Sr2AlSbO5 [P-1]
functional: r²SCAN
volume: 16.1 Å³ per atom

Li$_{3}$MgMn$_{4}$SiAs$_{3}$ [Pmm2, No. 25]
functional: r²SCAN
volume: 17.2 Å³ per atom

CrOsTcO$_{6}$ [R3, No. 146]
functional: r2SCAN+U
volume: 11.3 Å³ per atom

BaSrTiF$_{6}$ [C2/m, No. 12]
functional: r2SCAN+U
volume: 16.4 Å³ per atom

Hf$_{2}$TiO$_{3}$ [P-62m, No. 189]
functional: r2SCAN+rVV10
volume: 11.8 Å³ per atom

Ta3Te5 [C2/m]
functional: r2SCAN+rVV10
volume: 26.4 Å³ per atom

AgCrVSe$_{4}$ [Imma, No. 74]
functional: r2SCAN+rVV10
volume: 21.4 Å³ per atom

Li$_{2}$Si$_{2}$O$_{5}$·10H$_{2}$O [Aea2, No. 41]
functional: r2SCAN+rVV10
volume: 7.2 Å³ per atom

BaAuGaO4 [Pnna]
functional: r²SCAN
volume: 14.9 Å³ per atom

CaCu3SnTc3O12 [P21/m]
functional: r2SCAN+U
volume: 10.7 Å³ per atom

HfRuTaO$_{7}$ [P2$_{1}$/c, No. 14]
functional: r2SCAN+rVV10
volume: 10.3 Å³ per atom

TiRuO$_{4}$ [Cmmm, No. 65]
functional: r²SCAN
volume: 10.6 Å³ per atom

AgZrO$_{3}$ [P2$_{1}$, No. 4]
functional: r²SCAN
volume: 12.6 Å³ per atom

CaMn$_{3}$O$_{4}$ [P2$_{1}$2$_{1}$2, No. 18]
functional: r²SCAN
volume: 11.8 Å³ per atom

Ni$_{2}$MoO$_{5}$ [P-1, No. 2]
functional: r2SCAN+U
volume: 11.1 Å³ per atom

Fe$_{2}$Pd$_{2}$Pt [I4/mmm, No. 139]
functional: r²SCAN
volume: 14.1 Å³ per atom